We ran r2SCAN on LaNiSb (F-43m) and found that its electron density of states mass is 3.3 m_e, its effective density of conduction states at 300 K is 1.5e+20 per cm³, its distance to the next conduction band is 1.98 eV, its hole mass is 0.40 m_e, its hole density of states mass is 1.1 m_e and its effective density of valence states at 300 K is 2.8e+19 per cm³.
We ran r2SCAN on TiCo3H (Pm-3m) and found that its site moments (Ti) is -0.52 μB and its site moments (Co) is 0.91 μB.
When Hf2Nb2Zn (I4/mmm) is calculated with r2SCAN, the shear modulus is 49.5 GPa, the Young's modulus is 132 GPa, the Poisson ratio is 0.33, the density is 10.8 g/cm³, the hydrostatic bulk modulus is 131 GPa and the universal anisotropy index is 0.08.
We ran r2SCAN on weberite Na2MgScF7 and found that its calculated least direct gap is 7.21 eV.